DFT results

Compound & Symmetry & Case & Functional & Remark & ΔE vs. the undeformed cell [meV/atom] & σ (uniaxial, tension positive) [GPa] \\
\hline
orthorhombic LiAuO & Fddd & uniaxial strain ε = -1.5% along [100] & optB88-vdW & doubtful: it relaxed to a cell whose proportions differ from the given one's by over 8% & 0.788 & -1.191 \\